## hexagonal Ti2Pb2C (P63/mmc, hexagonal)
DFT-r2SCAN results
enthalpy of formation: -0.44 eV atom⁻¹

## tetragonal Nb4Al (I4/mmm, tetragonal)
DFT-r2SCAN results
enthalpy of formation: -0.16 eV atom⁻¹

## orthorhombic PtGaAl (Cmm2, orthorhombic)
DFT-r2SCAN results
enthalpy of formation: -0.77 eV atom⁻¹

## orthorhombic YMg2NiAl2 (Cmcm, orthorhombic)
DFT-PBE results
enthalpy of formation: -0.44 eV atom⁻¹

## tetragonal H2O (water) (P42nm, tetragonal)
r²SCAN+rVV10 results
enthalpy of formation: -1.06 eV atom⁻¹
experiment: H2O (ice, P63/mmc): formation enthalpy -292.05 kJ/mol (298 K)

## tetragonal Tl2CuNiF6 (P4/mbm, tetragonal)
r²SCAN+rVV10 results
enthalpy of formation: -2.04 eV atom⁻¹

## monoclinic TlSrPbTaO6 (P21, monoclinic)
DFT-r2SCAN results
enthalpy of formation: -2.23 eV atom⁻¹

## orthorhombic Cu2PdO2 (Cmmm, orthorhombic)
DFT-HSE06 results
enthalpy of formation: -0.47 eV atom⁻¹